Calculated properties

Ga4PAs3 in Cm, No. 8 by r2SCAN -> average volume per atom 22.1 A^3/atom
TaVO5 in Cmcm, No. 63, at 6 GPa by r2SCAN -> cell length a 6.851 Å, lattice parameter b 8.628 Å, unit cell dimension c 6.947 Å, crystallographic density D_x 5.045 g cm⁻³, average nearest-neighbor distance 1.787 Å, shortest O–neighbor distance in the first coordination shell 1.731 Å
CaLuScTe2Se2 in P2/m, No. 10 by PET-OMat-S (machine-learned potential) -> bulk modulus B_0 39 GPa
CdSnPbBr6 in P312, No. 149, at 8 GPa by PBEsol -> computed bandgap 0.94 eV